Calculated properties

formula & space group & method & remark & electronic density of states near the Fermi level (within about 0.2 eV) [states/eV per atom] \\
\hline
Ba2ZnCd & Imm2 & HSE12s+SOC & doubtful & 0.844 \\